First-principles data

At the DFT-PBE level, monoclinic ZrO2 (P21/c) (-1.5% biaxial strain in the (001) plane) shows a maximum distance from Zr to its first-shell neighbors of 2.295 Å and a strain perpendicular to the (001) plane of 1.462 %.